Calculated properties

[r2SCAN meta-GGA] Sr5Ag2Zn(110) surface in I4/mcm, No. 140, terminated by 2 Sr, with Sr2Zn2 beneath and, on the other side, Ag-terminated, with Sr4Ag2 beneath: averaged surface energy E_surf = 0.57 J/m2, mean direction-averaged surface stress (tensile positive) = 0.1 N/m
[r2SCAN meta-GGA] VO2(B) in C2/m, No. 12, (100)-oriented surface, O-terminated, with V and 2 O beneath: on-site magnetic moment μ of the outermost V atoms = 0.74 μB
[r2SCAN meta-GGA] La2Mo3O12(110) surface in C2/c, No. 15, O-terminated, with half a plane of O, MoO, half a plane of O and O beneath: energy of occupied surface states above the valence band maximum = 0.16 eV, mean in-plane tensile surface stress = 0.5 N/m
[r2SCAN with HSE06 band edges] chalcopyrite CuAlSe2 in I-42d, No. 122, point defect Mg_Cu, growth conditions most conducive to defect formation (remark: further charges may be stable): formation energy with the Fermi level at midgap = 0.75 eV
[HSE06 hybrid DFT] ordered CdTe0.25Se0.75 in R3m, No. 160, point defect F_Se, 3a position with (x, y, z) = (0, 0, 0.06): charge-state transition level (+1/0) referenced to the VBM = 0.90 eV, charge-state transition level (+1/0) under the CBM = 0.01 eV
[r2SCAN meta-GGA] YNi6Si4 in P-6m2, (0001) surface, ending in Ni3Si3 over YNi3Si: electron work function = 4.80 eV
[r2SCAN with HSE06 band edges] NaLaGa4S8 in Fddd, No. 70, point defect La_Ga, site multiplicity 32, Wyckoff letter h, frac. coords 0.09 0.3 0.25: zero-phonon energy for electron capture at a centre of charge +1 = 2.15 eV, E_rel (e⁻ capture at q = +1) = 0.63 eV, luminescence band maximum for radiative capture of an electron by the defect with charge +1 = 1.52 eV, emission FWHM at 300 K for electron capture in charge state +1 = 0.44 eV
[r2SCAN meta-GGA] Li2LaTa2O7(101) surface in I4/mmm, No. 139, terminated by half a plane of La, with O beneath: electron work function = 2.60 eV
[r2SCAN with HSE06 band edges] löllingite (FeAs2), point defect P_As, growth conditions most conducive to defect formation: energy of formation for net charge +2 with the electron chemical potential at the VBM = -0.05 eV, energy of formation for net charge +1 with the electron chemical potential at the VBM = -0.35 eV, energy of formation for net charge 0 with the electron chemical potential at the VBM = 0.20 eV, energy of formation for net charge -1 with the electron chemical potential at the VBM = 1.08 eV
[r2SCAN meta-GGA] Ba3O2S(10-11) surface in P-3m1, No. 164, terminated by half a plane of Ba, with O, Ba and S beneath: surface energy = 0.44 J/m2
[r2SCAN meta-GGA] YRhO3(001) surface in Pnma, No. 62, terminated by 2 O, with O beneath: energy of occupied surface states above the valence band maximum = 0.20 eV, energy of the lowest unoccupied surface state below the CBM = 0.41 eV, mean in-plane tensile surface stress = 1.2 N/m
[r2SCAN+rVV10] monoclinic SiAs(20-1) surface in C2/m, No. 12, As-terminated, with 2 As beneath: perpendicular relaxation of the outermost arsenic atoms away from the slab's central plane = 0.00 Å
[r2SCAN+rVV10] AuIn5Te8(100) surface in C2, No. 5, InTe2-terminated, with Te beneath: perpendicular relaxation of the outermost tellurium atoms away from the slab's central plane = -0.03 Å, perpendicular relaxation of the outermost indium atoms away from the slab's central plane = 0.65 Å
[r2SCAN+rVV10 with HSE06 band edges] CdGaSbS in R3m, No. 160, point defect Ni_Ga, growth conditions most conducive to defect formation: formation energy with the Fermi level at midgap = 1.59 eV
[r2SCAN+rVV10 with HSE06 band edges] Ba3P2Se8 in P21/c, No. 14, point defect Sr_Ba, Wyckoff position 4e at (0.42, 0.52, 0.33): number of unpaired electrons (q = +1) = 1, number of unpaired electrons (q = 0) = 0.00
[r2SCAN+rVV10] AgAlTeS(11-1) surface in Cc, No. 9, S-terminated, with Al beneath, from the bulk band edges: ionization potential (IP) = 5.74 eV
[r2SCAN with HSE06 band edges] Li2Pt(IO3)6 in P3, No. 143, point defect H_i, chemical potential limit: equilibrium with host decomposition phases (remark: further charges may be stable): formation energy with the Fermi level at midgap = 0.77 eV
[r2SCAN meta-GGA] Heusler Pd2ZrAl(111) surface in Fm-3m, No. 225, terminated by half a plane of Al, with Pd beneath: surface energy = 1.68 J/m2
[r2SCAN+rVV10] ScTaS4 in P2/m, No. 10: exfoliation energy = 19.8 meV Å⁻², E_exfoliation = 72 meV per atom, ionisation energy of the monolayer = 6.39 eV, monolayer electron affinity χ = 5.97 eV
[r2SCAN+rVV10 with HSE06 band edges] ordered Ga0.5Al0.5Sb in I-42d, No. 122, point defect Sb_i, growth conditions most conducive to defect formation: energy of formation for net charge +1 with the electron chemical potential at the VBM = 2.73 eV, energy of formation for net charge 0 with the electron chemical potential at the VBM = 3.27 eV, energy of formation for net charge -1 with the electron chemical potential at the VBM = 3.86 eV, energy of formation for net charge -2 with the electron chemical potential at the VBM = 5.76 eV, energy of formation for net charge -3 with the electron chemical potential at the VBM = 6.95 eV
[r2SCAN meta-GGA] Ti5VC3 in C2/m, (001) surface, ending in half a plane of C over Ti, Ti2C and V: perpendicular relaxation of the outermost carbon atoms away from the slab's central plane = -0.40 Å
[r2SCAN+rVV10 with HSE06 band edges] ordered In0.5Ga0.5As in I-42d, No. 122, point defect Ga_i: charge-state transition level (+1/0) referenced to the VBM = 0.86 eV, charge-state transition level (+1/0) under the CBM = 0.00 eV
[HSE06 hybrid DFT] double perovskite Ca2FeMoO6(001) surface, Ca2O2-terminated, with 2 O beneath, from the bulk band edges: E_vac − E_CBM = 1.91 eV
[DD-RSH-CAM] wurtzite CdTe in P63mc, Te vacancy: charge-state transition level (+2/0) referenced to the VBM = 1.11 eV, charge-state transition level (+2/0) under the CBM = 0.91 eV